Task: estimate the scalar-relativistic r²SCAN result for an isolated Ar⁰–Ag⁰ atom pair (lowest-energy state found, ratio of the interatomic potential to the unscreened nuclear repulsion) (remark: not checked against measurements).
Answer: screening function at r = 1.2 Å 0.00522, screening function at r = 1.3 Å 0.00379, screening function at r = 1.4 Å 0.00273, screening function at r = 1.5 Å 0.00195, screening function at r = 1.6 Å 0.00138 and screening function at r = 1.8 Å 0.000690

Task: estimate the HSE06+rVV10 on r²SCAN+rVV10 geometries result for one iron atom on an unsupported, defect-free monolayer of 1H-MoSe2 (adsorption site, 81-atom periodic sheet).
Answer: ε_HOMO relative to E_vac on the atom's side -4.55 eV and lowest unoccupied level relative to vacuum on the atom side -3.70 eV

Task: estimate the HSE06 result for an interstitial ruthenium atom in silicon (Si) (charge -1, spin 1/2, about D2d symmetry, nucleus: Si with 4 Si at 2.35 to 2.36 Å, 5.94 Å from the atom with the most spin, mean of 4 alike) (remark: the isotropic part lacks core polarization).
Answer: Si-29 contact hyperfine constant 5.74 MHz and b(²⁹Si) (A∥ = a + 2b) -0.28 MHz

Q: What does rev-vdW-DF2 give for Cl* on Mo(321) with 16.2 pre-adsorbed Si* per nm² (1.11 nm² surface supercell) (remark: the surface itself rearranges)?
A: The closest Cl(ads)–Si(surf) contact is 2.09 Å.

Q: What does harmonic transition-state theory on RPBE//rev-vdW-DF2 give for the reaction IrF* → Ir* + F* on Ir(111) precovered with 16.5 Si per nm² (1.03 nm² cell) (remark: the surface itself rearranges; the layer has a lower arrangement that the search missed; the barrier may be far too high, as the path may not begin at the reactant's lowest pose; counts from the reactant's rearranged layer; the top may be too high, as its layer is in a higher form than the reactant's; the layer is metastable)?
A: The base-10 logarithm of the per-site reverse rate constant in s⁻¹ at 300 °C and unit coverages is -3.5.

Q: What does HSE06+D3(BJ)//r²SCAN+rVV10 give for 2 Al atoms clustered on an α-cristobalite SiO2(101) surface having 4.9 single surface hydroxyls (one OH per Si) per nm² (adsorption only, no surface reaction) (remark: the same calculation in r2SCAN+rVV10 missed its lab check)?
A: The energy of the heaped or upright form less the flat-lying form is 0.21 eV.

Task: estimate the r²SCAN ΔSCF result for a Ga atom (with a share of the trapped electrons; neighbours O at 1.88, 1.88 and 1.94 Å; nearest metal Ga at 2.58 Å; 1.59 Å from the defect) at an O vacancy (charge 0; the missing O was bonded to 1 In and 2 Ga; nearest metals Ga at 1.5 Å, Ga at 1.6 Å, In at 2.3 Å, In at 3.5 Å and Ga at 3.6 Å) in amorphous In-Ga oxide (In:Ga = 1:1) (remark: not checked against measurements; a learned potential made the glass; includes a lasting rearrangement of the glass).
Answer: XPS chemical shift ΔEb of the Ga 2p level relative to its mean in the defect-free film -0.22 eV

Task: estimate the HSE06 result for the arsenic dangling-bond site (2 Ga + 1 In back bonds) with extra F near the interface that Al2O3 forms with the (110) surface of In0.5Ga0.5As (0.6 Å beneath interface 1 in In0.5Ga0.5As, upper (110) In0.5Ga0.5As–Al2O3 interface) (remark: one site in one model; the passivant doesn't stay bonded at the defect; the defect moves or rebonds away from this site; this method missed its lab check).
Answer: isotropic As-75 hyperfine coupling constant of the atom with the largest spin density, charge state -1 39.7 MHz

Q: What does r²SCAN on r²SCAN+rVV10 geometries give for a surface W atom (bonded to 10 W, and to 2 Si of the adsorbate; level with the adsorbate-free surface's top heavy atom) beside reacted Si2Cl6 (split into ClSi (on W), Cl2Si (on W) and 3 × Cl (on W)) on pristine tungsten (110) substrate (0.88 nm⁻² coverage) (remark: other products may be lower)?
A: The ground-state Bader charge of W is -0.03 e and the final-state Bader charge of W, including the core-hole charge is -0.75 e.

Task: estimate the r2SCAN result for oxygen interstitial (O_i) in amorphous InGaZnO4 (peroxide configuration when the defect charge is 0, one O coordinated by Zn (1.94 Å) and In (2.19 Å), the other by three In (2.16, 2.20, 2.30 Å)) (remark: a learned potential made the glass; not checked against measurements, and a related check on crystals missed; a single hole may be bound too weakly; one site in one model).
Answer: effective correlation energy U -0.25 eV

Q: What does transition-state theory on RPBE with rev-vdW-DF2's prefactor give for an adsorbed Rh monomer on clean W2N(001) in the tetragonal β-Mo2N-type phase (remark: the same calculation in r2SCAN+rVV10 missed its lab check on barriers; the surface is metastable, as it has a lower form)?
A: The single-path hopping rate in the most favorable direction at 25 °C is 9.9e-10 s⁻¹, the single-path hopping rate in the most favorable direction at 100 °C is 1.7e-05 s⁻¹, the single-path hopping rate in the most favorable direction at 250 °C is 1.1 s⁻¹ and the single-path hopping rate in the most favorable direction at 400 °C is 500 s⁻¹.

Q: What does r²SCAN+rVV10 give for oxygen-deficient Y-doped rutile TiO2 (2 Ti-site Y and 1 O vacancy in 12 f.u.) (most stable of the configurations tested, unstressed P1 structure, axes as in ideal rutile with a ≤ b) (remark: this method missed its lab check; the rutile cell can't hold a distortion that may lower it; functionals disagree on whether it's polar; the soft mode is very sensitive to the pseudopotentials; the cell is polar, so this may be a frozen ferroelectric's response; undoped rutile TiO2 comes out much too soft)?
A: The frequency of the a-polarised soft phonon is 76 cm-1, the ω_soft (E ∥ b) is 37 cm-1, the soft phonon frequency for polarization along c is 233 cm-1, the fraction of the a-axis ionic permittivity due to the soft mode is 0.13, the relative contribution of the soft mode to the lattice dielectric constant along b is 0.15 and the soft-mode fraction of the ionic dielectric constant along c is 0.10.

Task: estimate the ωB97M(2)//PBE0-D3(BJ) result for the gas-phase reaction Al(C2H5)2(EtCp) → Al(C2H5)2 + EtCp (remark: not checked against measurements).
Answer: molar enthalpy of reaction at 298 K 341.2 kJ/mol

Q: What does LDA on r²SCAN+rVV10 geometries give for a short-circuited metal-insulator-metal stack of Mo(110), monoclinic P21/c Hf0.5Zr0.5O2(001) and Mo(110) (8 cation planes thick, ordered alloy, clamped to the polar phase's lattice, twofold axis a along the polar phase's long axis, bcc Mo strained to fit the film, abrupt single-domain model) (remark: not checked against measurements)?
A: The OOP electric field magnitude in the film is 0.2 MV/cm.

Task: estimate the scalar-relativistic CCSD(T) result for an isolated pair of neutral F and I atoms (lowest electronic state found, head-on collision, by centre-of-mass energy) (remark: not checked against measurements).
Answer: minimum interatomic separation R_min in a collision at 1000 eV 0.4893 Å and minimum interatomic separation R_min in a collision at 3000 eV 0.3218 Å

Task: estimate the r²SCAN+rVV10 result for a single Ir adatom on Rh(111) (unreacted with the surface) (remark: this method missed its lab check; the slab's magnetism may be an artefact).
Answer: energy gain on adsorption of an isolated atom, E(slab) + E(free atom) − E(adatom/slab) 5.16 eV

Q: What does HSE06 give for Te on O's site in monoclinic ZrO2 (space group P21/c) (on the O site with 4 Zr neighbours at a mean 2.21 Å, net spin 0 μB at charge +4 and 1 μB at charge +3) (remark: it has rearranged away from the named sites; one charge is never the lowest (negative U); an unsure charge correction; such values missed their lab check)?
A: The spectral width of the emission at T = 0 K (e⁻ capture, initial q = +4) is 0.49 eV.

Q: What does HSE06 give for V_O defect in the interface region of Al2O3 on Al0.25Ga0.75N(0001) (0.8 Å from the Ga-face Al0.25Ga0.75N (0001) interface (interface 1) into the amorphous Al2O3) (remark: one site in one model; shallow levels aren't counted; a nearby site is lower; a lower state of another sort isn't counted; a lower structure may be missing)?
A: The lowest-energy charge state with the Fermi level at the Al0.25Ga0.75N valence band edge is 2 e and the thermodynamically stable charge state at EF = E_CBM in Al0.25Ga0.75N is 0.00 e.

Q: What does HSE06 (partly with r²SCAN force constants) + T-matrix and Boltzmann transport give for a gold atom occupying a carbon lattice site in 4H-silicon carbide (4H structure, h site of the C sublattice, defect charge +1, 1 × 10^20 defects per cm³, scattering by free carriers omitted) (remark: the same calculation in r2SCAN missed its lab check on dopants that give free carriers; the defect's scattering is probably a little low; from a small supercell, whose images affect the defect strongly)?
A: The lattice thermal conductivity perpendicular to the c axis at 300 K is 86.3 W/(m·K) and the κph(300 K) along c is 81.9 W/(m·K).

Task: estimate the r²SCAN-D4//PBE0-D3(BJ) result for the gas-phase reaction Ti(NMe2)4 + HF → TiF(NMe2)3 + HNMe2 (remark: not checked against measurements; the reactants first form a complex; the barrier from the reactants' complex may be much higher).
Answer: enthalpy of activation, ΔH‡, at T = 298 K for a single step, with separated reactants as the zero of enthalpy -51.8 kJ/mol

Task: estimate the HSE06 result for Lu-substituted wurtzite Al0.67Sc0.33N (8.33% cation-site substitution) (relaxed lattice parameters and positions (zero stress), one Al28Sc16Lu4N48 SQS, no configurational averaging) (remark: the same calculation in r2SCAN+rVV10 missed its lab check).
Answer: ε∞ (E ⊥ c) 4.89 and out-of-plane optical dielectric constant (parallel to c) 5.10

Task: estimate the HSE06 result for an interstitial hydrogen atom in monoclinic hafnium dioxide (charge-state-specific ground-state geometry) (remark: not checked against measurements).
Answer: ΔEf (q = -1, EF = E_VBM) at a hydrostatic volume change ΔV/V0 = -1.5% 74 meV, ΔEf (q = -1, EF = E_VBM) at a hydrostatic volume change ΔV/V0 = +1.5% -50 meV, strain-induced shift in formation energy under +2% in-plane biaxial strain on (001), q = -1, EF = E_VBM -175 meV, formation energy change ΔE_form at the VBM for defect charge -1 (uniaxial stress ∥ [100], -1% strain) 85 meV and formation energy change ΔE_form at the VBM for defect charge -1 (uniaxial stress ∥ [100], +1% strain) -81 meV

Q: What does r²SCAN + T-matrix and Boltzmann transport give for Ta on Ga's site in beta-Ga2O3 (space group C2/m) (octahedral Ga site, charge +2, no free-carrier scattering, 1e20 defects/cm³) (remark: this method missed its lab check on dopants that give free carriers; the defect's scattering is probably a little low; the longest shear waves are probably too slow)?
A: The mean phonon-defect scattering rate τ⁻¹ at 1 THz from the force-constant perturbation VK alone is 0.54 ns⁻¹.

Task: estimate the r2SCAN result for an interstitial hydrogen atom in hexagonal lanthanum(III) oxide (space group No. 164) (total magnetic moment 0 μB for q = +1 and 1 μB for q = 0) (remark: one charge is never the lowest (negative U); from an extrapolated curve; such barriers missed their lab check, and real ones can be far lower).
Answer: classical electron capture barrier at charge +1 from the configuration coordinate diagram 0.10 eV and Marcus activation energy for electron capture by the defect in charge state +1 0.11 eV